Calculated properties

Compound & Space group & System & Functional & Result \\
\hline
hexagonal Rh3Mn2Ge & P6_3/mmc, #194 & in the unit cell of Mn2Co3Ge & HSE06 & N(E) within ~0.4 eV of EF 0.503 states/eV per atom; spin polarisation in the vicinity of the Fermi level -6.78 %; largest on-site spin moment 4.321 μ_B \\
Hf5Al2N3 & R-3m & - & PET-MAD-S 1.6 (machine-learned potential) & E_f -1.32 eV per atom \\